PBEsol predicts that an antifluorite Mg$_{2}$Si(110) slab (4.5 Å thick layer) has an E$_{vac}$ − E$_{VBM}$ of 3.81 eV.
MACE-MPA-0+D3(BJ) (machine-learned potential) gives a neutral O vacancy (site 4 of 6) in alpha-Bi2SeO5 (Aem2) (32-atom cell, from the pure elements) a formation energy E$_{f}$ of 2.62 eV.
LDA predicts that a neutral vacancy on the Sb sublattice (VSb) in NiHf$_{6}$Sb$_{2}$ (P31m) (pure-element reservoirs, 27-atom supercell) (remark: doubtful: it includes the strain energy of another functional's geometry) has a formation energy E$_{f}$ of 4.72 eV.
PBE predicts that a (001) slab of Ag (around 8 angstroms thick, outermost silver swapped out for cobalt) has a total magnetic moment per atom of 0.96 μB/atom.
PBE predicts that the (0001) surface of InCu3O2 (R-3m) (13.1 Å film) has an E$_{vac}$ − E$_{CBM}$ of 3.97 eV.
PBE predicts that an anti-CdI2-type Ti$_{2}$O(10-10) slab (7.7 Å thick layer) has a work function φ of 3.60 eV.
r²SCAN predicts that ordered ScAuSn$_{0.75}$Ge$_{0.25}$ (P-43m) has a volumetric mass density of 8.806 g/cm³, a ⟨d$_{NN}$⟩ of 2.757 Å, a lattice constant a of 6.410 Å, an average distance d$_{avg}$ from Sn to the 4 nearest atoms of 2.795 Å and an average distance d$_{avg}$ from Ge to the 4 nearest atoms of 2.718 Å.
PBEsol gives a neutral vacancy on the Ti sublattice (VTi) in Al$_{2}$Ti (Cmcm) (36 atoms/cell) a DOS within ~0.4 eV of E$_{F}$ of 0.687 states/eV per atom.